Computed values

Crystal	Space group	Theory	Remark	Bulk modulus [GPa]	experiment
Ra₄TeSeF₄	Cmmm, #65	GGA-PBEsol	-	41	-
TaNb₂C₃	P4/nmm, #129	PET-OMat-S (machine-learned potential)	-	295	-
Zr₂NbVN₄	P3m1, #156	MACE-MPA-0 (machine-learned potential)	-	253	-
Sc₂SbTe	R3m, #160	GGA-PBEsol	-	69	-
RuCu	Pmma	HSE12	-	199	-
NbRhCo₂Ni₂	Imm2, #44	GGA-PBEsol	-	235	-
ZnSiO₃	R3c, #161	MACE-MPA-0+D3(BJ) (machine-learned potential)	-	233	ZnSiO3 (high-pressure P21/c clinopyroxene): bulk modulus 68 GPa (K0 of high-pressure phase)
TaW₃Si₈	Pmmm, #47	GGA-PBEsol	-	222	-
ordered In₀.₅Al₀.₅S	C2/m, #12	PET-OMAD-S (machine-learned potential)	-	26	-
Ta₄CP	C2/m, #12	SevenNet-0 (machine-learned potential)	doubtful: it relaxed to a cell whose proportions differ from the given one's by over 8%	148	-
Na₂RuI₆	R-3, #148	rVV10	-	19	-
YRuPO	P4/nmm	GGA-PBEsol	-	123	-